Calculated properties

- hydroxylated monoclinic HfO2(-111), with 2.3 terminal OH and 2.3 bridging OH per nm², reaction [C4H9S]* + MoO2Cl2 → Cl* + [C4H9S]MoO2Cl at a full inhibitor layer of butanethiol (bound by BuSH + OH* → C4H9S* + H2O; 3.8 per nm²), 1.31 nm² cell: ωB97M-V//r2SCAN+rVV10 (remark: not checked against measurements) net reaction energy with reactants and products at infinite separation 0.46 eV
- clean Ru(0001), reaction [C7H7N]H* + Hf(NMe2)4 → [C7H7N]Hf(NMe2)3* + HNMe2 (Hf(NMe2)4 = tetrakis(dimethylamido)hafnium) at a full inhibitor layer of p-toluidine (bound by toluidine → C7H8N* + ½ H2; 1.9 per nm²), 1.57 nm² cell, gas at 10 Pa: transition-state theory on r2SCAN+rVV10 (remark: not checked against measurements; with estimated vibrations) activation energy for reaction out of the adsorbed state from the Arrhenius equation at 250 °C 0.73 eV, log10 of the prefactor of the reaction from the adsorbed state in s⁻¹ at 250 °C 8.6, log k (base 10, k in s⁻¹) for the surface reaction from the adsorbed state at 250 °C 1.5, log10(k_rev/s⁻¹) at 250 °C 7.1, log10 of the reaction probability per impingement at T = 250 °C -10.2
- clean W(110), reaction Hf(NMe2)4 → C8H23HfN4* + H* (by C-H scission; Hf(NMe2)4 = tetrakis(dimethylamido)hafnium) at a full inhibitor layer of tris(dimethylamino)(methyl)silane (bound by SiMe(NMe2)3 → SiC5H15N2* + C2H6N*; 1.3 per nm²), less one molecule per cell,, 1.48 nm² cell: rev-vdW-DF2//r2SCAN+rVV10 (remark: not checked against measurements) E_TS relative to the separated reactants -1.31 eV, activation energy from the adsorbed state 0.34 eV, change in transition-state energy on inhibition, inhibited minus uninhibited, most favourable site on each surface 1.73 eV, reaction energy from the separated reactants to the adsorbed products -2.19 eV
- dimerized Si(100)-(2×1) slab bearing one OH per dimer along one side of the row and one H per dimer along the other, reaction O-[C3H9Si]* + Hf(NMe2)4 → O-Hf(NMe2)3* + [C3H9Si]NMe2 (Hf(NMe2)4 = tetrakis(dimethylamido)hafnium) at a full inhibitor layer of (dimethylamino)trimethylsilane (bound by SiMe3(NMe2) + H* → SiC3H9* + C2H7N; 3.4 per nm²), 1.18 nm² cell: HSE06-D3(BJ)//r2SCAN+rVV10 (remark: not checked against measurements; from a constrained structure, not a true saddle) E_TS relative to the separated reactants 3.83 eV, activation energy from the adsorbed state 4.45 eV
- NiAl (110), bare, reaction Hf(MeCp)2Me(OMe) → Hf(MeCp)2(OMe)* + Me* (Hf(MeCp)2Me(OMe) = methoxo(methyl)bis(methylcyclopentadienyl)hafnium), 0.92 nm² cell: rev-vdW-DF2//r2SCAN+rVV10 (remark: r2SCAN+rVV10 missed its lab check on barriers) activation energy from the adsorbed state 1.30 eV, E_TS relative to the separated reactants 0.25 eV
- rutile SnO₂(110), hydroxylated (terminal OH: 4.7 nm⁻², bridging OH: 4.7 nm⁻²), reaction O-H* + Ru(dmbd)(CO)3 → O-Ru(CO)3(dmbd·H)* (Ru(dmbd)(CO)3 = tricarbonyl(2,3-dimethylbutadiene)ruthenium), 1.29 nm² cell, gas at 10 Pa: transition-state theory on optB88-vdW//r2SCAN+rVV10 (remark: r2SCAN+rVV10 missed its lab check on sticking probabilities; other bonds change too; sensitive to the slab's thickness; the saddle may be that of another motion; with estimated vibrations) activation energy for reaction out of the adsorbed state from the Arrhenius equation at 250 °C 1.12 eV, log k (base 10, k in s⁻¹) for the surface reaction from the adsorbed state at 250 °C 1.1, log10(k_rev/s⁻¹) at 250 °C 4.3, log₁₀ of the forward reaction rate per surface site (s⁻¹) at 250 °C, back reaction ignored -5.9
- amorphous SiO2 with 4.1 OH per nm², reaction [C4H12NSi]* + Mo(PhEt)2 → [C4H12NSi]Mo(PhEt)* + PhEt (Mo(PhEt)2 = bis(ethylbenzene)molybdenum) at a full inhibitor layer of bis(dimethylamino)dimethylsilane (bound by SiMe2(NMe2)2 + H* → SiC4H12N* + C2H7N; 2.1 per nm²), 1.45 nm² cell, gas at 10 Pa: transition-state theory on rev-vdW-DF2//r2SCAN+rVV10 (remark: not checked against measurements; from a constrained structure, not a true saddle; one patch of a glass that a learned potential made; the slab has a lower form; with estimated vibrations) log10 of the reaction probability per impingement at T = 250 °C -20.2
- Cu(100)-c(2×2)-Cl (fourfold hollow sites), reaction RuO4 → RuO3* + O*, 1.01 nm² cell, gas at 10 Pa: transition-state theory on optB88-vdW//r2SCAN+rVV10 (remark: r2SCAN+rVV10 missed its lab check on sticking probabilities; a higher saddle may lie on the way; other bonds change too; the product can fall back, so it assumes a further step that takes 1 s; the saddle may be that of another motion; with estimated vibrations) common logarithm of the net per-site reaction rate in s⁻¹ at 150 °C, competition from other reactions ignored -11.5, common logarithm of the net per-site reaction rate in s⁻¹ at 250 °C, competition from other reactions ignored -11.7, common logarithm of the net per-site reaction rate in s⁻¹ at 350 °C, competition from other reactions ignored -11.8, common logarithm of the net per-site reaction rate in s⁻¹ at 450 °C, competition from other reactions ignored -11.9
- β-Si3N4(0001) with 6.0 OH and 6.0 NH per nm², carrying the product of O-H* + Mo(NtBu)2(NMe2)2 → O-Mo(NtBu)2(NMe2)* + HNMe2, reaction Mo(NtBu)2(NMe2)* + H2 → MoH(NtBu)2* + HNMe2, 1.50 nm² cell, gas at 10 Pa: transition-state theory on rev-vdW-DF2//r2SCAN+rVV10 (remark: not checked against measurements; the precursor's own reaction is doubtful; the reference surface relaxed to a lower form; the slab has a lower form) log10(k_rev/s⁻¹) at 250 °C 1.8, activation energy from the local Arrhenius slope for gaseous product desorption at 250 °C 0.77 eV, 250 °C desorption rate constant of the gaseous product, as log10(k/s⁻¹) 10.2, log10 of the reaction probability per impingement at T = 250 °C -16.6
- bare TiN(100), reaction C4H3S* + H2 → thiophene + H* at a full inhibitor layer of thiophene (bound by thiophene → C4H3S* + ½ H2; 3.9 per nm²), 1.78 nm² cell: rev-vdW-DF2//r2SCAN+rVV10 (remark: r2SCAN+rVV10 missed its lab check on layers' densities and losses) activation energy from the adsorbed state 0.63 eV, E_TS relative to the separated reactants 0.43 eV, reaction energy from the separated reactants to the adsorbed products -0.16 eV
- clean Mo(110), reaction MoCl5 → MoCl4* + Cl* at a full inhibitor layer of butyltrihydroxysilane (bound by Si(nBu)(OH)3 → SiC4H11O3* + ½ H2; 5.2 per nm²), less one molecule per cell,, 1.54 nm² cell, gas at 10 Pa: transition-state theory on optB88-vdW//r2SCAN+rVV10 (remark: not checked against measurements; each molecule is taken to wait as the bound ion; from a constrained structure, not a true saddle; the adsorbed precursor is ionized, so this holds only at about one per cell; the product can fall back, so it assumes a further step that takes 1 s; the reference layer relaxed to a lower form; the top is only an upper limit; the top may be a constrained point on the way into the layer; with estimated vibrations) common logarithm of the net per-site reaction rate in s⁻¹ at 250 °C, competition from other reactions ignored -6.2, common logarithm of the net per-site reaction rate in s⁻¹ at 400 °C, competition from other reactions ignored -6.0, common logarithm of the net per-site reaction rate in s⁻¹ at 550 °C, competition from other reactions ignored -7.4
- disordered RuO₂ layer on Ru(0001), with 3.8 OH per nm² (a model of ruthenium's native oxide), dicarbonyl(cyclopentadienyl)(ethyl)ruthenium adsorbed, 1.57 nm² cell: RPBE//r2SCAN+rVV10 (remark: not checked against measurements; its electronic state is in doubt; one patch of a glass that a learned potential made) molecular adsorption energy (negative if bound) 0.49 eV
- clean Pt(111), reaction Hf(NMe2)4 → C8H23HfN4* + H* (by C-H scission; Hf(NMe2)4 = tetrakis(dimethylamido)hafnium) at a full inhibitor layer of butanal (bound by butanal → C4H7O* + ½ H2; 5.4 per nm²), less one molecule per cell,, 1.67 nm² cell, gas at 10 Pa: transition-state theory on r2SCAN+rVV10 (remark: not checked against measurements; a product has no bond to the surface, and might desorb; the reference layer relaxed to a lower form; with estimated vibrations) log10(k_rev/s⁻¹) at 250 °C 7.8
- amorphous Ta2O5 with 4.7 OH per nm², carrying the product of Ru(chd)(CO)3 → Ru(chd)(CO)2* + CO, reaction Ru(chd)(CO)2* + H2 → Ru(chd)(CO)2(H2) (which leaves the surface), 1.27 nm² cell: r2SCAN+rVV10 (remark: one patch of a glass that a learned potential made; the precursor's own reaction is doubtful; the saddle may be that of another motion; the slab has a lower form) Ru–H separation at the saddle point for the bond that forms 2.90 Å, d_TS(Ru–O) of the bond cleaved in the reaction 3.02 Å, lower limit on the imaginary-mode wavenumber at the TS 134 1/cm, ZPE correction to the transition-state energy, relative to the separated reactants 0.04 eV
- uncovered cubic TaN(100) in a distorted form, reaction RuCpEt(CO)2 → C9H9O2Ru* + H* (by C-H scission, on the surface's metal atoms; RuCpEt(CO)2 = dicarbonyl(cyclopentadienyl)(ethyl)ruthenium), 1.54 nm² cell: RPBE//r2SCAN+rVV10 (remark: r2SCAN+rVV10 missed its lab check on barriers; a structure isn't fully relaxed; its electronic state is in doubt; the ideal slab's distortion is peculiar to this cell) activation energy from the adsorbed state 1.56 eV, E_TS relative to the separated reactants 1.02 eV
- amorphous Al₂O₃ with 7.2 OH per nm², carrying the product of O-H* + MoOF₄ → O-MoOF₃* + HF, reaction MoOF3* + H2 → MoHOF2* + HF, 1.11 nm² cell: optB88-vdW//r2SCAN+rVV10 (remark: not checked against measurements; one patch of a glass that a learned potential made; the slab has a lower form) reaction energy from the separated reactants to the adsorbed products 1.09 eV, net reaction energy with reactants and products at infinite separation 1.36 eV, E_des of the gaseous product 0.27 eV
- amorphous MoO3 with 4.1 OH per nm² (a model of molybdenum's native oxide), carrying the product of Mo(MeCp)(CO)2(NO) → Mo(MeCp)(CO)(NO)* + CO, reaction Mo(MeCp)(CO)(NO)* + H2 → MoH(CO)(NO)* + MeCpH, 1.46 nm² cell: r2SCAN+rVV10 (remark: not checked against measurements; its electronic state is in doubt; one patch of a glass that a learned potential made; the precursor's own reaction is doubtful) net reaction energy with reactants and products at infinite separation 1.68 eV, E_des of the gaseous product 1.19 eV